NH$_{3}$* decomposition to NH$_{2}$* and H* on the (211) face of iridium carrying 1.6 acetylacetonate groups per square nanometer, 1.82 nm² cell, acac: acetylacetonate by harmonic transition-state theory on rev-vdW-DF2 (remark: this method missed its lab check on clean surfaces' barriers; the layer rearranges into a lower form than its reference; the layer has a lower arrangement that the search missed; counts from the reactant's rearranged layer; the search may have missed a lower arrangement of the layer) -> log10 of the forward rate constant in s⁻¹ (200 °C) 2.7, log10 of the forward rate constant in s⁻¹ (300 °C) 4.5, log10 of the forward rate constant in s⁻¹ (400 °C) 5.8
reaction Rh(acac)(cod)* → Rh(cod)* + acac* on Rh(211), acac: acetylacetonate, cod: 1,5-cyclooctadiene by harmonic transition-state theory on r²SCAN+rVV10//rev-vdW-DF2 (remark: the same calculation in rev-vdW-DF2 missed its lab check on barriers; the barrier may be too low, as DFT didn't follow the whole path; the slab's lower magnetic state isn't used) -> log10 of the forward rate constant in s⁻¹ (200 °C) 9.2, log10 of the forward rate constant in s⁻¹ (300 °C) 9.7, log10 of the forward rate constant in s⁻¹ (400 °C) 10.1, log10 of the backward rate constant in s⁻¹ (300 °C, per site at unit coverages) 2.7
HCOOH* → HCOO* + H* on Ru(0001) precovered with 5.9 Cl/nm², simulation cell of 1.02 nm² in the surface plane by harmonic transition-state theory on optB88-vdW//rev-vdW-DF2 (remark: the same calculation in rev-vdW-DF2 missed its lab check on clean surfaces' barriers) -> log10 of the forward rate constant in s⁻¹ (200 °C) 10.2, log10 of the forward rate constant in s⁻¹ (300 °C) 10.7, log10 of the forward rate constant in s⁻¹ (400 °C) 11.1, log10 of the backward rate constant in s⁻¹ (300 °C, per site at unit coverages) 4.8
elementary step AlClI$_{2}$* → AlI$_{2}$* + Cl* on the Al/Cu-terminated θ-CuAl$_{2}$(101) surface by harmonic transition-state theory on r²SCAN+rVV10//rev-vdW-DF2 (remark: the same calculation in rev-vdW-DF2 missed its lab check on barriers) -> log10 of the forward rate constant in s⁻¹ (200 °C) 10.3, log10 of the forward rate constant in s⁻¹ (300 °C) 10.7, log10 of the forward rate constant in s⁻¹ (400 °C) 11.0, log10 of the backward rate constant in s⁻¹ (300 °C, per site at unit coverages) 11.5, log10 of the reaction probability per collision from the gas (300 °C) 0.0